Ba2Sc2O5 (P4/mmm) was studied in r²SCAN, where its energy spacing of the two uppermost valence bands equals 0.03 eV.
Within r²SCAN, Nb2S2ICl (Imm2) is found to have an energy spacing of the two uppermost valence bands of 0.48 eV.
Within r2SCAN+rVV10, Ba2PtSe (P4/mmm) is found to have an energy spacing of the two uppermost valence bands of 0.28 eV.
low-cristobalite gallium(III) phosphate was studied in r²SCAN, where its energy spacing of the two uppermost valence bands equals 0.00 eV.
Within r2SCAN+rVV10, Cs2HgO2 (I4/mmm) is found to have an energy spacing of the two uppermost valence bands of 0.00 eV.
Li2LaBiSe4 (P2/m) was studied in r2SCAN+rVV10, where its energy spacing of the two uppermost valence bands equals 0.58 eV.
Within r²SCAN, K3SbBr2F6 (C2/m) is found to have an energy spacing of the two uppermost valence bands of 0.27 eV.
Zn3BeSe4 (I-42m) was studied in r²SCAN, where its energy spacing of the two uppermost valence bands equals 0.00 eV.
dimagnesium diborate (P-1) was studied in r²SCAN, where its energy spacing of the two uppermost valence bands equals 0.16 eV.
NaCu3TiSe4 (P-43m) was studied in r²SCAN, where its energy spacing of the two uppermost valence bands equals 0.00 eV.
Within r2SCAN+rVV10, CH7N7O4 (Pc) is found to have an energy spacing of the two uppermost valence bands of 0.00 eV.
Within r2SCAN+rVV10, BaSeF (C2/m) is found to have an energy spacing of the two uppermost valence bands of 0.27 eV.
Within r²SCAN, SrHfSiO5 (C2/c) is found to have an energy spacing of the two uppermost valence bands of 0.03 eV.
Within r2SCAN+rVV10, BaIn2P2 (P21/c) is found to have an energy spacing of the two uppermost valence bands of 0.19 eV.
Within r²SCAN, SrAcScO4 (I4mm) is found to have an energy spacing of the two uppermost valence bands of 0.00 eV.
α-LiAlO2 (R-3m) was studied in r²SCAN, where its energy spacing of the two uppermost valence bands equals 0.06 eV.
Y(SeO3)Cl (Pnma) was studied in r²SCAN, where its energy spacing of the two uppermost valence bands equals 0.00 eV.
Sr2HgSbAs (Cmc21) was studied in r2SCAN+rVV10, where its energy spacing of the two uppermost valence bands equals 0.00 eV.
Within r²SCAN, CaMg2MoN4 (Pmn21) is found to have an energy spacing of the two uppermost valence bands of 0.01 eV.
Within r2SCAN+rVV10, barium perrhenate (P-3m1) is found to have an energy spacing of the two uppermost valence bands of 0.00 eV.
Pb3Sb2Te2S4 (R-3m) was studied in r2SCAN+rVV10, where its energy spacing of the two uppermost valence bands equals 0.56 eV.
CdIn4As4S (R3m) was studied in r2SCAN+rVV10, where its energy spacing of the two uppermost valence bands equals 0.00 eV.
Within r²SCAN, LiY2AgSe4 (P2/m) is found to have an energy spacing of the two uppermost valence bands of 0.00 eV.
Within r²SCAN, CsTlSO4 (Cmcm) is found to have an energy spacing of the two uppermost valence bands of 0.42 eV.